First-principles data

bare Co(0001) slab, surface Co atom (bonded to 9 Co, and to Mg of the adsorbate; 0.1 Å below the adsorbate-free surface's top heavy atom; one of 3 alike) beside intact adsorbed MgCp2, at a coverage of 1.19/nm²
functional: r2SCAN ΔSCF on r2SCAN+rVV10 geometries
remark: its lab check passed, but had no case like this; partly dissociated, with a bond stretched by over 18%; its calibration, in a metal, may not carry over; at best metastable, as a reacted form is lower; about the mean of a spin-split line
Co 2p3/2 BE (vs. EF, one-point calibration to experiment): 778.35 eV